First-principles data

Task: estimate the rev-vdW-DF2 result for Ta(NH)F<sub>3</sub> on N-terminated ε-TaN(10-11).
Answer: minimum bond length from adsorbed-species tantalum to surface nitrogen 2.21 Å, minimum Ta(ads)-Ta(surf) bond distance 2.88 Å, minimum bond length from adsorbed-species fluorine to surface tantalum 2.11 Å, minimum bond length from adsorbed-species nitrogen to surface tantalum 2.13 Å, longest Ta–F bond in the adsorbed species 2.08 Å and r(Ta–N) within the adsorbate 2.05 Å